DFT results

Co4NbRh (space group F-43m), neutral cobalt monovacancy, 24-atom cell by PBEsol+DMFT → largest persistent d-electron local moment in the paramagnet 0.740 Bohr magnetons, maximum equal-time d-shell moment 1.755 Bohr magnetons
RaCa2Sb2 (space group P-3m1) by HSE06 → unit cell dimension a 5.222 Å, lattice parameter c 8.581 Å, crystal density 4.504 g/cm3, nearest-neighbor distance averaged over all atoms 3.272 Å, shortest interatomic distance 3.155 Å
Co2GeMn (space group Fm-3m), germanium-site ruthenium, 1 in 8 by r2SCAN → mean density of states in a window of roughly ±0.4 eV centred on EF 0.370 states/eV per atom, spin polarization P close to the Fermi level 60.85 %, net spin magnetic moment per cell 44 Bohr magnetons, largest local spin magnetic moment μ_spin 3.303 Bohr magnetons
Mg2S5Se3Ta4 (space group Pm) by PET-MAD-S 1.6+D3(BJ) (machine-learned potential) → vt (polycrystal) 2.716 km s⁻¹, ΘD (elastic) 336.9 K
In3N2As (space group P3m1), C substituting for N (site 1 of 2), 1 in 8 by HSE06 → mean density of states in a window of roughly ±0.4 eV centred on EF 0.089 states/eV per atom
SSbSc2 (space group R3m), (11-20) surface plane, 7.4 Å film by HSE06 (remark: doubtful) → theoretical direct band gap 0.323 eV
CuNa5O2Te (space group P4/mmm), tellurium-site iodine, 1 in 4 by N12 → theoretical width of the largest electronic gap close to EF 1.248 eV, theoretical E_gap (HOMO-LUMO) 0.000 eV
AgCd2GaO4 (space group I-42m), (100) surface plane, 7.7 Å film by r2SCAN+D3(BJ) → electron affinity χ 6.07 eV
Ag2Ca4GaIn (space group R-3m) by r2SCAN → unit cell dimension a 5.261 Å, lattice parameter c 25.73 Å, crystal density 4.528 g/cm3, nearest-neighbor distance averaged over all atoms 3.170 Å, shortest interatomic distance 3.128 Å
MgIn2Se4 (space group I-4) by evGW@r2SCAN → theoretical width of the largest electronic gap close to EF 2.799 eV, theoretical E_gap (HOMO-LUMO) 2.799 eV
hexalithium uranate (space group R-3m), (10-11) surface plane, 10.3 Å film by HISS+SOC → theoretical direct band gap 4.787 eV
HfSSe3Ta (space group P3m1), sulfur-site fluorine, 1 in 4 by r2SCAN+D3(BJ) (remark: doubtful: the average over energy may be far from the value at the Fermi level itself, and can even change the other way) → mean density of states in a window of roughly ±0.4 eV centred on EF 0.313 states/eV per atom
Ba2CrNbO6 (space group Fm-3m) by PBEsol+SOC (remark: not the ground state) → largest local spin magnetic moment μ_spin 2.657 Bohr magnetons, largest absolute orbital contribution to an atom's magnetic moment 0.039 Bohr magnetons
PS2Se3Y6 (space group C2/m), (010) surface plane, 17.7 Å film by HISS → work function φ 2.41 eV
Hf2Au3 (space group I4/mmm), (110) surface, 9.8 Å film by PET-OMat-S (machine-learned potential) → surface energy per unit area 1.25 J/m2
AlLuPt (space group Pnma), (010) surface plane, 8.7 Å film by PBEsol → theoretical bandgap energy 0.00 eV